DFT results

[HSE06+D3(BJ)] PtSnHfS6 (P3m1), neutral Pt-on-Sn antisite, 36-atom host supercell, chemical potentials taken from the elemental phases (remark: doubtful: it includes the strain energy of another functional's geometry): formation enthalpy = 0.25 eV
[AM05] Si (silicon) (C2/m), neutral interstitial O atom, 54-atom host supercell, chemical potentials taken from the elemental phases (remark: doubtful: it includes the strain energy of another functional's geometry): formation enthalpy = -3.08 eV
[PBEsol] Zn3Cd2S3Se2 (Cm), neutral S vacancy (next to 1 Cd and 3 Zn), 30-atom host supercell, chemical potentials taken from the elemental phases: formation enthalpy = 3.20 eV
[r2SCAN] Cd3Mg3S2Te4 (P1), neutral Mg vacancy (site 3 of 3), 36-atom host supercell, chemical potentials taken from the elemental phases: formation enthalpy = 4.55 eV
[r2SCAN] Pd3Ag2S (P4132), neutral Pd-on-S antisite, 24-atom cell, from the pure elements: formation enthalpy = 2.51 eV
[r²SCAN+SOC] SnAl3Nb12 (Pmmm), neutral Nb vacancy (site 3 of 5), 32-atom host supercell, chemical potentials taken from the elemental phases (remark: doubtful: it includes the strain energy of another functional's geometry): formation enthalpy = 2.49 eV
[OFR2] Sn3HfO8 (Cm), neutral O vacancy (site 8 of 8), 36-atom host supercell, chemical potentials taken from the elemental phases (remark: doubtful: it includes the strain energy of another functional's geometry): formation enthalpy = 4.88 eV
[r2SCAN] Sr3Lu4O9 (R3), neutral Lu-on-Sr antisite (site 1 of 3), 32-atom cell, from the pure elements: formation enthalpy = 1.07 eV
[HSE06] MgCr2O4 (Cmcm), neutral O vacancy (next to 4 Cr), 42-atom cell, from the pure elements (remark: not the ground state): formation enthalpy = 5.48 eV
[PBEsol] Ba2AuCu (Amm2), neutral Au vacancy, 24-atom cell, from the pure elements: formation enthalpy = 1.69 eV
[rVV10] Pt2V2SSe7 (Pm), neutral Se vacancy (site 6 of 7), 24-atom host supercell, chemical potentials taken from the elemental phases: formation enthalpy = 0.78 eV
[vdW-DF] PdHf2 (Fd-3m), neutral interstitial N atom, in the hafnium-rich limit, using a cell of 24 atoms (remark: doubtful: it includes the strain energy of another functional's geometry): formation enthalpy = -4.45 eV